B2 cobalt monosilicide, +0.5% uniaxial strain along [001]
functional: PBEsol+DMFT
largest long-lived d-shell local moment in the paramagnetic state: 0.261 μ_B
instantaneous d-shell moment (maximum over sites): 1.312 μ_B
quasi-particle mass in units of the bare band mass: 1.456

CsRb2TcO4 (I-4)
functional: HISS
bulk modulus: 28 GPa